Computed values

perovskite YLaO3, strontium on the yttrium site, 1 out of 8 by DD-PBE0 → net spin moment of the cell 1 μB
Ni5Pt4Ir (P4/mmm, #123) by HSE06 → net magnetic moment 0.77 μB/atom
IrMo3Ta4 (Pmmm, #47), hafnium on the tantalum site (next to 4 Ir and 4 Mo), x_Hf = 12.5% by PBEsol (remark: doubtful: the average over energy may be far from the value at the Fermi level itself, and can even change the other way) → density of states within about 0.4 eV of the Fermi level 0.578 states/eV per atom
MnTl2Br4Cl2 (I4/mmm, #139) by HSE06 → net magnetic moment 0.33 μB/atom
RuBe2 (10-10) surface (P63/mmc, #194), 7.5-Å-thick slab by PBEsol → work function 4.72 eV
ordered In0.5Al0.5Bi (I-42d, #122), germanium on the indium site, 1 out of 8 by optB88-vdW (remark: doubtful: it includes the strain energy of another functional's geometry) → substitution energy 0.65 eV
Sn6V6Hf (10-11) surface (P6/mmm, #191), 8.3-Å-thick slab by HSE06 → density of states within about 0.2 eV of the Fermi level 0.367 states/eV per atom
Au5Cr3 (Cmmm, #65) by HSE06 (remark: not the ground state) → density of states within about 0.4 eV of the Fermi level 0.283 states/eV per atom, spin polarisation near the Fermi level 4.23 %, largest spin moment on one atom 4.176 μB
La4Mg3Ge (P4/mmm, #123) by SG4 → density of states within about 0.4 eV of the Fermi level 0.949 states/eV per atom
CaNb3O8 (P1), Ti substituting for Nb (site 3 of 3), 1 in 9 by HSE06 → substitution energy -2.82 eV
NaCsPo (100) surface (P4/nmm, #129), 13.4-Å-thick slab by r2SCAN → calculated smallest direct gap 1.864 eV
Ru2Co3Ni2 (R3m), (11-20) surface, 5.1 Å film by r2SCAN → surface energy 2.46 J/m2
ordered ZrIn0.5Al0.5 (I4/mmm, #139), cadmium on the aluminum site, 1 out of 8 by r2SCAN → lattice constant a 4.368 Å, lattice constant c 8.696 Å, mean distance from the doped site to its 12 nearest neighbours 3.109 Å, change in volume per atom 0.628 %
RuSn2 (I4/mcm), W substituting for Sn, 1 in 16 by optB88-vdW (remark: doubtful: it includes the strain energy of another functional's geometry) → substitution energy 1.56 eV
inverse Heusler AlCoMn2 by PBEsol (remark: doubtful) → largest spin moment on one atom 2.420 μB
NbCoP (Pnma), (010) surface, 3.6 Å film by HISS (remark: doubtful: it includes the strain energy of another functional's geometry) → surface energy 2.75 J/m2
Ag2LaLiP2, (10-10) thin film, around 15 Å in thickness, indices relative to the ordered structure's axes by r2SCAN → electron affinity 4.35 eV
HgCd4S4Se (P1, #1), antimony on the sulfur site (site 4 of 4), 1 out of 16 by DD-r²SCANH (remark: doubtful) → net spin moment of the cell 1 μB
Tl2ZnF4 (I4/mmm) by WC (remark: doubtful: it includes the strain energy of another functional's geometry) → formation energy -1.92 eV/atom
TaHfSi (P4/nmm, #129) by PBEsol → formation energy -0.70 eV/atom
Pt3Al (P4/mbm) by vdW-DF-cx → density of states within about 0.4 eV of the Fermi level 0.527 states/eV per atom
Sc2TeSe (P-6m2), (11-20) surface, 3.9 Å film by r2SCAN → work function 3.72 eV
Zr8Al2C3N3 (P-3m1), B substituting for C (site 1 of 2), 1 in 9 by r²SCAN+SOC → density of states within about 0.4 eV of the Fermi level 0.283 states/eV per atom
CuRu (P-6m2, #187) by r²SCAN+rVV10 → density of states within about 0.2 eV of the Fermi level 1.184 states/eV per atom, mean Fermi velocity 3.785 10⁵ m/s